Q: What does BLYP give for MnFe2Ni9 [Cmmm] (-0.8% biaxial strain in the (001) plane)?
A: The total magnetic moment per atom is 1.21 μ_B/atom.

Task: estimate the DFT (PBE) result for ordered AlAs0.25P0.25Sb0.5 [Fmm2].
Answer: enthalpy of formation -0.33 eV/atom

Q: What does PET-MAD-S 1.6 (machine-learned potential) give for ordered Ga0.75Al0.25As [P-4m2]?
A: The Hill-averaged shear modulus GH is 40.28 GPa, the isotropic Young's modulus in the Voigt–Reuss–Hill (VRH) scheme is 100.1 GPa, the isotropic Poisson ratio (VRH) is 0.242, the empirically predicted hardness HV is 6.082 GPa, the speed of sound (longitudinal, polycrystalline) is 4.931 km/s and the vt (polycrystal) is 2.877 km/s.

Q: What does DFT-LDA give for ordered TiSnS3.5Se0.5 [P3m1] (-1.2% strain applied along the [1-100] axis)?
A: The cell volume per atom is 20.1 A^3/atom.

Task: estimate the DFT (PBEsol) result for AuIn2 [Fm-3m].
Answer: electronic density of states near the Fermi level (within about 0.2 eV) 0.346 states/eV per atom, average electron speed at the Fermi level 11.42 10⁵ m/s, Hill-averaged shear modulus GH 22.21 GPa, isotropic Young's modulus in the Voigt–Reuss–Hill (VRH) scheme 60.35 GPa, second-order elastic constant C11 95.78 GPa and second-order elastic constant C12 58.66 GPa

Task: estimate the DFT (r2SCAN) result for stishovite (silicon dioxide) ([001], [110] shear strain component = +6.75%).
Answer: directional harmonic mean hole mass ⟨1/mh*⟩⁻¹ 1.231 m_e

Q: What does HSE06@PBE give for Ga3PAsSb [Cm]?
A: The theoretical lowest direct bandgap is 1.125 eV.

Q: What does RPBE give for PbHfO2S [P4/mmm]?
A: The enthalpy of formation is -1.95 eV/atom.